DFT results

At the r²SCAN level, MgFeNi2C (P4/mmm) (-1% uniaxial strain along [100]) shows a density of states within about 0.2 eV of the Fermi level of 0.557 states/eV per atom, a spin polarisation near the Fermi level of 14.30 % and a largest spin moment on one atom of 2.396 μB.

At the r²SCAN level, SrYAgSe3 (Cmcm) (on the lattice of SrLaAgSe3) shows a calculated band gap of 1.90 eV.

At the HSE level, Sr2K2NiO2Se2 (I4/mmm) (remark: doubtful) shows a calculated band gap of 1.33 eV.

At the PBEsol+DMFT level, BeMn3Se4 (Cm) shows a largest lasting moment of a d shell in the paramagnet of 4.737 μB and a largest instantaneous moment of a d shell of 4.764 μB.

At the RPA@r2SCAN level, HfTiMoNi (P4mm) shows a formation energy of -0.22 eV per atom.

According to GGA-PBEsol, Pt2AgZn (P4/mmm) has a bulk modulus of 196 GPa.

According to HSE, CaPtSiGe2 (I4mm) (remark: doubtful: it includes the strain energy of another functional's geometry) has a formation energy of -0.62 eV per atom.

At the LDA level, CdGaSbTe (R3m) (+2.25% biaxial strain in the (0001) plane, other dimensions held) shows an energy relative to the unstrained cell of 10.35 meV/atom and a mean in-plane stress, positive in tension of 2.306 GPa.

According to GGA-PBEsol, SrCa2LaIr (P4/mmm) has a lowest optical phonon at the zone centre (negative if imaginary) of 51.25 cm⁻¹.

According to r2SCAN+D3(BJ), HfW3Se7Te (P3m1) has a formation energy of -0.68 eV per atom.

At the PET-OMAD-S (machine-learned potential) level, delafossite LaCuO2 (R-3m) (-1.2% biaxial strain in the (0001) plane) shows a lowest optical phonon at the zone centre (negative if imaginary) of 117.9 cm⁻¹.

According to HSE, K2ZnO2 (I4/mmm) has a calculated band gap of 3.46 eV.